First-principles data

RPBE//r²SCAN+rVV10 run on bare Ir(111), reaction RuCp2 → Ru(C5H5)* + C5H5* (RuCp2 = bis(cyclopentadienyl)ruthenium), 1.02 nm² cell (remark: not checked against measurements) finished: final-state energy with products adsorbed, relative to reactants at infinite separation = -0.31 eV
transition-state theory on HSE06-D3(BJ)//r²SCAN+rVV10 run on Si-H-terminated α-cristobalite SiO2(101) (4.9 groups/nm²), reaction Mo(PhEt)2 → Mo(PhEt)* + PhEt (Mo(PhEt)2 = bis(ethylbenzene)molybdenum), A = 1.63 nm², P = 10 Pa (remark: r2SCAN+rVV10 missed its lab check on sticking probabilities; a lower path may exist; from a constrained structure, not a true saddle; with estimated vibrations) finished: log10 of the net rate per site in s⁻¹ at 150 °C, for this reaction in the absence of competing ones = -22.2, log10 of the net rate per site in s⁻¹ at 250 °C, for this reaction in the absence of competing ones = -18.1, log10 of the net rate per site in s⁻¹ at 350 °C, for this reaction in the absence of competing ones = -15.2, log10 of the net rate per site in s⁻¹ at 450 °C, for this reaction in the absence of competing ones = -13.1